Mo2TaC2 [R-3m] was studied in SevenNet-l3i5 (machine-learned potential), where its volume equals 12.2 Å³/atom. Within MACE-MPA-0 (machine-learned potential), Ni3Se [Cmcm] (remark: without LO-TO splitting) is found to have a top optical phonon of 298 cm-1. Within SevenNet-0 (machine-learned potential), SnSiC3 [R3m] (remark: doubtful: it includes the strain energy of another functional's geometry) is found to have an energy of formation of 1.01 eV/atom. HgPb5S6 [C2/m] (+1.6% equibiaxial strain in (001), other strain components zero) was studied in hybrid DFT (HSE06), where its computed band gap equals 1.19 eV. Sr3NiAs2O9 [P-3m1] was studied in hybrid DFT (HSE06), where its net moment equals 0.13 μB/atom. Within SCAN+rVV10, C4H6N4O3Se2 [P-1] (at 1 GPa) is found to have a computed band gap of 3.40 eV. triclinic copper(II) tungstate (+1% axial strain in the [001] direction) was studied in vdW-DF-C09, where its density of states within about 0.4 eV of the Fermi level equals 0.396 states/eV per atom. LuNb2Al4 [I4/mmm] was studied in optB88-vdW, where its lowest optical phonon at the zone centre (negative if imaginary) equals 76.88 cm⁻¹. Mg3Be3Se5Te [P3m1] was studied in hybrid DFT (HSE06), where its computed smallest direct gap equals 2.944 eV and its hole mass (harmonic mean over directions) equals 0.403 m_e. TaW2Ti4Nb2 [C2/m] was studied in MACE-MPA-0 (machine-learned potential), where its bulk modulus equals 143 GPa. Within r2SCAN50, ZnCd2SSe2 [Cmc21] is found to have a computed smallest direct gap of 4.497 eV. AlCr [Fd-3m] (biaxial ε∥ = +1.5%, (110) plane) was studied in evGW0@r2SCAN, where its computed band gap equals 0.92 eV. GaV2Si [P63/mmc] was studied in hybrid DFT (HSE06), where its computed band gap equals 0.00 eV. Within DFT-PBEsol, IrAsS [Pmn21] is found to have a longitudinal speed of sound in a polycrystal of 5.636 km/s, a transverse speed of sound in a polycrystal of 3.202 km/s and an elastic Debye temperature of 414.8 K. Within evGW0@r2SCAN, orthorhombic calcium zirconium oxide [Pnma] (under 12 GPa) is found to have a computed band gap of 6.23 eV. Within DFT-PBEsol, CuAgCo6 [C2/m] (remark: without LO-TO splitting) is found to have a top optical phonon of 273 cm-1. HgPb2O2Cl2 [C2/m] (biaxial ε∥ = -1.2%, (010) plane) was studied in DSH, where its computed band gap equals 3.60 eV. AlCdPdHf [F-43m] was studied in hybrid DFT (HSE06), where its volume equals 17.7 Å³/atom. MoTa2S4Te2 [P3m1] was studied in r2SCAN+D3(BJ), where its computed band gap equals 0.00 eV. Within evGW@r2SCAN, Ga3Ba3Si2SbO14 [P321] is found to have a computed smallest direct gap of 6.808 eV and a median energy of the optical transitions of 14.09 eV. Within DFT-PBEsol, Sn2Al4FeSc2 [I4/mmm] is found to have a bulk modulus of 90 GPa. InTiF6 [R-3] was studied in mBEEF, where its density of states within about 0.2 eV of the Fermi level equals 0.611 states/eV per atom, its spin polarisation near the Fermi level equals 100 % and its largest spin moment on one atom equals 0.932 μB. Within DFT-PBEsol, In2Ag6Cu3 [C2/m] (at the lattice parameters of Au3Ag6In2) is found to have a bulk modulus of 69 GPa. Within DFT-PBEsol, CoRu4Zr5 [P4/mmm] (under 9 GPa) is found to have a volume of 15.9 Å³/atom. FeCu3Se2S2 [Cmm2] was studied in DFT-PBEsol, where its net moment equals 0.38 μB/atom. ZnPbOTe [P63mc] was studied in MACE-MPA-0 (machine-learned potential), where its lowest optical phonon at the zone centre (negative if imaginary) equals 21.49 cm⁻¹. Within MS0, La2AsTe [P63/mmc] is found to have a volume of 31.9 Å³/atom. Zn2CoY3 [P4/mmm] was studied in DFT (LDA), where its net moment equals 0.03 μB/atom. Pt2UGe2 [I4/mmm] was studied in AM05, where its net moment equals 0.00 μB/atom. Within MACE-MPA-0 (machine-learned potential), CoNi2Rh3Al6 [Pm] is found to have a lowest optical phonon at the zone centre (negative if imaginary) of 106.4 cm⁻¹. Cd2Si2Sb3P [C2] was studied in DFT (LDA), where its hole mass (harmonic mean over directions) equals 0.087 m_e. Within optB88-vdW, Ga2IrHf5 [I4/mmm] (remark: doubtful: it includes the strain energy of another functional's geometry) is found to have an energy of formation of -0.38 eV/atom.